Simulation summary

Within HSE, interstitial Rh in monoclinic HfO2 [P21/c] (charge 0, spin 1/2, about C1 symmetry, nucleus: Rh with 5 O at 2.11 to 2.44 Å and 2 Hf at 2.46 to 2.52 Å, part of the defect and with the most spin) (remark: transition-metal guests' couplings missed their lab check; this charge is never the stable one; the orbital term is left out, and may be large) is found to have a smallest-magnitude principal value of the ¹⁰³Rh hyperfine tensor of 81.1 MHz, a rhodium-103 principal hyperfine constant of middle magnitude of 88.8 MHz, a rhodium-103 principal hyperfine constant largest in magnitude of 159 MHz and a core-polarization contribution to the ¹⁰³Rh Fermi-contact hyperfine term of 16.5 MHz.